First-principles data

C_O-Hf_Zr in monoclinic zirconium oxide (P2_1/c) (charge +3, spin 1/2, on the O site with 3 Zr at a mean 2.09 Å, about C1 symmetry, nucleus: Hf with 6 O at 2.03 to 2.30 Å and 1 C at 2.46 Å, part of the defect, 2.46 Å from the atom with the most spin) was studied in hybrid DFT (HSE06) (remark: the isotropic part lacks core polarization), where its isotropic component of the ¹⁷⁷Hf hyperfine tensor equals 62.8 MHz and its ¹⁷⁷Hf anisotropic hyperfine parameter b (A∥ = a + 2b) equals 6.61 MHz.

Ti on Hf's site next to Y on Hf's site in HfO2 (Pca21) (charge 0, spin 1/2, about C1 symmetry, nucleus: Hf with 7 O at 2.03 to 2.25 Å, 2.25 Å from the atom with the most spin) was studied in hybrid DFT (HSE06) (remark: hardly checked against measurements for such a metal; a lower, rearranged state exists; the electron may be partly the host's own; the isotropic part lacks core polarization), where its isotropic component of the ¹⁷⁷Hf hyperfine tensor equals -9.99 MHz and its ¹⁷⁷Hf anisotropic hyperfine parameter b (A∥ = a + 2b) equals 0.24 MHz.

Within DFT (r2SCAN), Sc_Ga-N_i in GaN (gallium(III) nitride) (energetically preferred configuration in each charge state) (remark: not checked against measurements) is found to have a minimum eigenvalue of the elastic dipole tensor P(q = +1), electron chemical potential at the VBM (positive for a defect that expands the host) of 10.9 eV, a middle principal elastic dipole moment at charge +1, Fermi level at VBM (sign convention: positive expands the crystal) of 22.1 eV and a P1 in the +1 charge state for EF = Ev (elastic dipole principal values ordered P1 ≥ P2 ≥ P3, positive for dilatation of the crystal) of 31.4 eV.

Within PBEsol on rescaled r²SCAN geometries, P migration by the interstitial mechanism in TiSi2 (Cmcm) (at rest P takes a site of Si and pushes that atom out) (remark: not checked against measurements; the lowest interstitial has a host atom off its site, which may take a high barrier to reach; in the undisturbed crystal it would dissolve less, bind to vacancies more strongly and perhaps move faster; a lower path may have been missed; reaching this path from the most stable site may cost more) is found to have an Em in the (010) plane (w/o ZPE) of 1.37 eV and a migration energy Em within the (010) plane including r2SCAN ZPE of 1.36 eV.

The band of the wag of BH2 bonded to two Ge (one mode per cell) at the reacting site after the step BH3(g) → BH2* + H* (at the two atoms of one dimer (bare Ge and bare Ge)) on clean Ge(001)-2×1 (2.6 nm² cell) was studied in r²SCAN+rVV10 (remark: other bonds also changed, which the equation doesn't show; the product may have lower forms), where its ω_harm equals 749 cm^-1 and its harmonic freq. (deuterated, H → D) equals 612 cm^-1.

Within r²SCAN ΔSCF on r²SCAN+rVV10 geometries, a surface Al atom (bonded to F and 3 O, and to C of the adsorbate; 1.4 Å below the adsorbate-free surface's top heavy atom) beside intact adsorbed GaEt3 on amorphous Al2O3 with 7.2 F per nm² (coverage 0.90 per nm²) (remark: its lab check passed, but had no case like this; one small patch, and a learned potential made the glass; the surface is metastable, as it has a lower form; its calibration, in a metal, may not carry over; a bond of the surface opens) is found to have an Al 2p3/2 BE (vs. E_vac of the adsorbate-free surface, one-point calibration to experiment) of 81.68 eV.

One He atom in amorphous SiOₓ with x = 1.75 (modelled as Si40O70) (at one cell's lowest site, centred 3.12 Å from the nearest atom of the undisturbed glass, closest contact He to O 3.12 Å) was studied in r²SCAN on r²SCAN+rVV10 geometries (remark: not checked against measurements; the glass is a bond-switching model; a structure isn't fully relaxed), where its incorporation energy E_inc (free-gas reference, negative means bound) equals -0.01 eV.

Within harmonic transition-state theory on RPBE//rev-vdW-DF2, the reaction MoH2(cyclo[CCHCHCHCH])(Cp)* → MoH2(Cp)* + cyclo[CCHCHCHCH]* on Mo(321) (remark: an adsorbate's ring lies on the surface, and has nearly left its metal) is found to have a base-10 logarithm of the forward reaction rate constant in s⁻¹ at 200 °C of 10.0, a base-10 logarithm of the forward reaction rate constant in s⁻¹ at 300 °C of 10.5 and a base-10 logarithm of the forward reaction rate constant in s⁻¹ at 400 °C of 10.9.

The band of the Ir-O stretch of O bonded to Ir and Mo (2 modes per cell) at the reacting site before the step MoO2Cl* → MoO2* + Cl* (earlier: MoO2Cl2 dissociates at its bond to Cl) on clean Ir(111) surface (A_cell = 1.0 nm²) was studied in rev-vdW-DF2 (remark: such values missed their lab check in r2SCAN+rVV10), where its intensity-weighted centroid of the harmonic frequencies equals 346 cm^-1.

Within ωB97M-V/SMD//B3LYP-D4, the Ge-O hydrolysis step in acidic wet etching of GeO2 (modeled by the Ge(OH)3-OGe(OH)3 cluster) with aqueous H3O⁺ (+1 explicit H2O, [etchant] = 1 M, associative route) (remark: this method missed its lab check; with so few waters the barrier may be far off) is found to have a gas-phase electronic term ΔE‡_gas of the Gibbs energy of activation at 25 °C of -111.6 kJ/mol, a contribution of implicit solvation to the free energy of activation at 25 °C of 101.8 kJ/mol, a zero-point energy contribution to the Gibbs free energy of activation at 25 °C of 11.7 kJ/mol, a thermal enthalpy part of the Gibbs energy barrier at 25 °C of -2.7 kJ/mol and a −TΔS‡ at 25 °C of 51.4 kJ/mol.

Within LAK on r²SCAN geometries, an O atom (bonded to 1 In and 2 Ga; 3.34 Å from the defect) at an O vacancy holding two H (charge +2; as one H on metal and a hydroxyl; the missing O was bonded to 1 In and 2 Ga; nearest metals Ga at 1.9 Å, In at 2.2 Å, Ga at 2.5 Å, Ga at 2.8 Å and Ga at 3.6 Å) in a-In-Ga-O (cation ratio In:Ga = 1:2) (remark: such values missed their lab check; a learned potential made the glass; the sign means little, as η is near 1) is found to have a ¹⁷O quadrupolar coupling constant C_Q of 4.94 MHz.

the aqueous conversion of [WO2(C2HO4)(C2O4)(H2O)]⁻ (distorted octahedral, singlet, ligand bound by 3 carboxyl O, protonated at carboxyl O) to [WO2(C2HO4)(C2O4)]⁻ (octahedral, singlet, ligand bound by 4 carboxyl O, protonated at carboxyl O) (balanced by liquid water; ligand, in any protonation state: oxalate) was studied in PBE0-D3(BJ)/SMD//B3LYP-D4 with no outer waters (remark: not checked against measurements), where its standard free energy change ΔG° at 25 °C equals -12.8 kJ/mol.

interstitial H near the orthorhombic Hf0.5Zr0.5O2(100)/amorphous Al2O3 interface (0.9 Å into the orthorhombic Hf0.5Zr0.5O2 from interface 2, bonded to 1 O at charge +1, bonded to 1 Al + 1 Hf + 1 Zr at charge -1, Fermi level at the VBM of orthorhombic Hf0.5Zr0.5O2, against H2 molecules) was studied in hybrid DFT (HSE06) (remark: one site in one model; the H stays a proton, with its electrons on the stack's own atoms; not checked against measurements), where its E^f (q = 0) equals 2.26 eV.

Within PBEsol ΔSCF on HSE06 geometries, an O atom (bonded to 2 Si at 1.61 to 1.66 Å with an angle of 145°; 3.4 Å from the defect's centre; 0.5 Å into the amorphous SiO2 from the interface) at a Si dangling bond (backed by two Si and one Ge) (charge 0; spin moment 1 μB; 1.0 Å into the Si0.75Ge0.25 from the interface) in a stack of nitrided SiO2 on Si0.75Ge0.25(110) strained to the Si lattice constant (remark: atoms' shifts narrowly missed their lab check; one small model of the interface) is found to have an initial-state term of ΔEB(O 1s) relative to the same atom in the defect-free model of 0.01 eV and a final-state term of ΔEB(O 1s) relative to the same atom in the defect-free model of -0.03 eV.

Within r²SCAN+rVV10, a single Ca adatom on freestanding 1H-MoS2 monolayer with a vertical O_S + O_S substitutional pair (remark: not checked against measurements; assumes that the spin changes freely) is found to have a through-plane migration barrier across the sheet from the landing site of 5.79 eV.

Within rev-vdW-DF2, the reaction SiH3N(CH3)2* → N(CH3)2* + SiH3* on Si-terminated PtSi(011) (axes b < a < c) precovered with 6.3 Cl per nm² (lateral cell area: 1.58 nm²) (remark: the surface itself rearranges) is found to have a nitrogen-silicon distance in the activated complex (bond being broken) of 2.14 Å, a modulus of the imaginary harmonic frequency of the transition structure on a rigid slab of 202 cm^-1, a total net Bader charge of the adsorbed species in the TS geometry of -0.22 e and a ZPE correction to Ea,fwd of 0.04 eV.